Calculated properties

- Pb-doped InGaZnO<sub>4</sub> (R3m, 25% of In sites substituted, 3.1×10²¹ cm⁻³), Ga/Zn layer-ordered crystal, periodic neutral dopants, pristine r2SCAN cell, no SOC: TASK on r²SCAN geometries (remark: not checked against measurements; its carriers are neither clearly free nor bound) change in VBM energy due to doping, with the host atom cores as reference -0.006 eV, spectral weight P<sub>Km</sub>(k) of the valence band edge state 99 %, Pb character at the top of the valence band 0.1 %, exchange splitting of the valence band maximum (minority minus majority spin) 0.009 eV
- Zn-doped Si<sub>3</sub>Ge (P-4m2, 6.25% of Ge sites substituted, 7.5×10²⁰ cm⁻³), periodically doped ordered alloy, neutral impurities, r2SCAN cell parameters from before doping, excluding SOC: HSE06 on r²SCAN geometries (remark: not checked against measurements) change in VBM energy due to doping, with the host atom cores as reference 0.327 eV, spectral weight P<sub>Km</sub>(k) of the valence band edge state 83 %, Zn character at the top of the valence band 6.8 %, ΔE<sub>CBM</sub> (doped minus undoped, host cores aligned) 0.100 eV, Bloch spectral weight of the CB edge 96 %, Zn contribution to the conduction band minimum 1.7 %
- GaP (F-43m) with Be on 3.12% of the Ga sites (7.7×10²⁰ cm⁻³), periodic array of neutral dopants, at the undoped r2SCAN lattice, no spin-orbit coupling: HSE06 on r²SCAN geometries (remark: not checked against measurements) change in VBM energy due to doping, with the host atom cores as reference 0.080 eV, spectral weight P<sub>Km</sub>(k) of the valence band edge state 99 %, Be character at the top of the valence band 0.6 %, ΔE<sub>CBM</sub> (doped minus undoped, host cores aligned) 0.058 eV, Bloch spectral weight of the CB edge 99 %, Be contribution to the conduction band minimum 0.6 %
- GaAlAs2 (P-4m2) with Si on 3.12% of the As sites (6.8×10²⁰ cm⁻³), ordered alloy, periodic array of neutral dopants, at the undoped r2SCAN lattice, no spin-orbit coupling: r²SCAN (remark: not checked against measurements) change in VBM energy due to doping, with the host atom cores as reference 0.119 eV, spectral weight P<sub>Km</sub>(k) of the valence band edge state 94 %, Si character at the top of the valence band 5.2 %, ΔE<sub>CBM</sub> (doped minus undoped, host cores aligned) 0.057 eV, Bloch spectral weight of the CB edge 98 %, Si contribution to the conduction band minimum 0.4 %
- Te-substituted In<sub>2</sub>O<sub>3</sub> (Ia-3, 3.12% of In atoms replaced, dopant density 9.5×10²⁰ cm⁻³), charge-neutral periodic doping, site bonded to 6 oxygen atoms, cell fixed to the undoped r2SCAN lattice, dopant site symmetry 3, no spin-orbit interaction: LAK on r²SCAN geometries (remark: not checked against measurements; another form is close in energy, and other methods may prefer it) change in VBM energy due to doping, with the host atom cores as reference -0.042 eV, spectral weight P<sub>Km</sub>(k) of the valence band edge state 92 %, Te character at the top of the valence band 0.2 %, ΔE<sub>CBM</sub> (doped minus undoped, host cores aligned) 0.390 eV, Bloch spectral weight of the CB edge 65 %, Te contribution to the conduction band minimum 8.7 %
- hexagonal ZnO (P63mc) with Ti substituting for 6.25% of the Zn atoms (2.6×10²¹ cm⁻³), periodic charge-neutral dopants, lattice of the undoped crystal from r2SCAN, site point group m, no spin-orbit coupling: LAK on r²SCAN geometries (remark: not checked against measurements; another form is close in energy, and other methods may prefer it) change in VBM energy due to doping, with the host atom cores as reference -0.022 eV, spectral weight P<sub>Km</sub>(k) of the valence band edge state 74 %, Ti character at the top of the valence band 0.2 %, exchange splitting of the valence band maximum (minority minus majority spin) 0.002 eV, ΔE<sub>CBM</sub> (doped minus undoped, host cores aligned) 0.024 eV, Bloch spectral weight of the CB edge 96 %
- AlSb (F-43m) with S on 3.12% of the Sb sites (5.4×10²⁰ cm⁻³), periodic array of neutral dopants, at the undoped r2SCAN+rVV10 lattice, no spin-orbit coupling: r²SCAN (remark: not checked against measurements; its carriers are neither clearly free nor bound) change in VBM energy due to doping, with the host atom cores as reference -0.052 eV, spectral weight P<sub>Km</sub>(k) of the valence band edge state 95 %, S character at the top of the valence band 0.6 %
- F-43m AlP containing 7.6×10²⁰ cm⁻³ of Sn_Al defects (3.12% of Al sites), periodically repeated neutral dopants, lattice constants fixed at the undoped r2SCAN values, no SOC: HSE06 on r²SCAN geometries (remark: not checked against measurements) change in VBM energy due to doping, with the host atom cores as reference -0.036 eV, spectral weight P<sub>Km</sub>(k) of the valence band edge state 99 %, Sn character at the top of the valence band 0.9 %, ΔE<sub>CBM</sub> (doped minus undoped, host cores aligned) -0.074 eV, Bloch spectral weight of the CB edge 99 %, Sn contribution to the conduction band minimum 4.6 %